DFT results

Q: What does PBEsol give for AsBa4BrClRh in P2/m?
A: The lowest optical phonon at the zone centre (negative if imaginary) is 34.75 cm⁻¹.